theta-Al2O3 [C2/m], interstitial H next to interstitial H, charge +1, spin 1/2, about C1 symmetry, nucleus: H with 1 O at 1.55 Å, part of the defect and with the most spin
functional: HSE06
remark: this charge is never the stable one
smallest-magnitude principal value of the ¹H hyperfine tensor: 973 MHz
middle principal ¹H HFC value by magnitude: 987 MHz
¹H A-tensor principal component of greatest magnitude: 1003 MHz

F absorbed interstitially just under the Sc-terminated ScSi(010) surface, axes c < a < b, the most weakly bound atom of an adsorbed layer of 5.2 F atoms/nm² (3 per cell), with the others left on the surface, most stable site up to 2.15 Å deep
functional: rev-vdW-DF2
F height above the topmost atoms of the clean surface: -1.64 angstrom
shortest d(F–Si): 2.05 angstrom
shortest d(F–Sc): 2.12 angstrom
nearest-neighbor F–F distance between this atom and the rest of the layer: 3.90 angstrom
partial charge on F from Bader analysis: -0.93 e

ZrHfO4 [Pc, #7], Si–vacancy complex (Si_Hf–Vac_O), on the O site with 2 Hf + 1 Zr neighbours at a mean 2.11 Å, net spin 0 μB at charge 0 and 1 μB at charge -1, in a metastable form at charge 0
functional: HISS
remark: one vibration describes it poorly; such values missed their lab check
Huang–Rhys factor in charge state 0, starting from the geometry of charge state -1: 22
effective phonon energy ħΩ in charge state 0, along the 0/-1 configuration coordinate: 44 meV
Huang–Rhys factor in charge state -1, starting from the geometry of charge state 0: 35
effective phonon energy ħΩ in charge state -1, along the 0/-1 configuration coordinate: 28 meV

SiCl(CH3)3 + SiF2 → CH3Si(CH3)2SiClF2 (insertion, gas phase)
functional: ωB97M-V//ωB97X-D3(BJ)
remark: this method missed its lab check on activation energies
ΔH‡(298 K) relative to separated reactants on the singlet surface: 71.5 kJ/mol

reaction Ru(C6H6)(chd)* → Ru(C6H6)* + chd* on Ru(10-15) precovered with 5.9 CO per nm², 1.69 nm² cell, chd: 1,3-cyclohexadiene
functional: rev-vdW-DF2
remark: this method missed its lab check on clean surfaces' barriers; an adsorbate's ring lies on the surface, and has nearly left its metal; the barrier may be too high, as the path starts above the reactants' lowest state; DFT didn't follow the whole path
E_TS − E_IS, with the adsorbed reactant as initial state: 1.63 eV

a-La2Si2O7, reaction Si-O + HF → Si-F + H-O of one molecule with one Si-O bond, at the bond with the lowest transition state found
functional: r2SCAN+rVV10
remark: barely checked against measurements; a learned potential made the glass; probably about 0.2 eV too low, to judge by coupled cluster on molecules; the search is unsure in glasses with a metal; the molecule may have easier ways to react; the attacked bond doesn't fully break; includes the molecule's move from another atom, where it may react more easily
activation energy relative to the molecule's lowest-energy state next to the bond: 0.02 eV

bare monoclinic HfO2(001), intact adsorbed SiH4, coverage 0.95 per nm²
functional: r2SCAN on r2SCAN+rVV10 geometries
remark: the surface is metastable, as it has a lower form; at best metastable, as a reacted form is lower; a bond of the surface opens
ΔE_vac relative to the adsorbate-free surface: -0.07 eV

SiO2(101) (α-cristobalite, 4.9 single silanols/nm²), band of the rock of CH2 bonded to C and Ru (mixed with the wag of CH2 bonded to C and Ru; one mode per cell) at the reacting site after the step O-H* + Ru(EtCp)(dmpd) → O-Ru(dmpd)* + EtCpH (dmpd = 2,4-dimethylpentadienyl), 1.6 nm² cell
functional: rev-vdW-DF2
remark: such values missed their lab check in r2SCAN+rVV10; the product may have lower forms
harmonic frequency: 994 cm-1